Calculated properties

crystal & symmetry & system & method & remark & V/N [Å³ per atom] \\
\hline
orthorhombic ordered Cd0.25Hg0.5Zn0.25S0.25Te0.75 & Amm2, #38 & - & DFT (PBEsol) & - & 30.3 \\
monoclinic GaAlLaCaSi2 & C2/m, #12 & - & PET-OMAD-S (machine-learned potential) & - & 21.8 \\
triclinic H2GaBr5 & P1, #1 & - & HSE06+D3(BJ) & - & 27.0 \\
rhombohedral C5N4 & R3c, #161 & at 0.5 GPa & rVV10 & - & 13.4 \\
rhombohedral AlCo3ZrY & R3m, #160 & - & r2SCAN meta-GGA & - & 15.0 \\
orthorhombic CSi5 & Cmc2_1, #36 & - & DFT (PBEsol) & - & 17.6 \\
orthorhombic K3Rb3OSe2 & Fmm2, #42 & - & HSE06 hybrid DFT & - & 32.1 \\
Fe5Ir & C2/m & - & r2SCAN meta-GGA & - & 12.3 \\
chalcopyrite ZnSiAs2 & I-42d & - & r2SCAN meta-GGA & - & 21.5 \\
orthorhombic F & Fmmm, #69 & at 1 GPa & rVV10 & doubtful: two programs disagree under rVV10 & 13.1 \\
Rb2AgRhH6 & P-3m1 & - & r2SCAN+D3(BJ)-ATM & - & 15.9 \\
rhombohedral Ba2NF & R-3m, #166 & at 2 GPa & DFT-LDA & - & 20.9 \\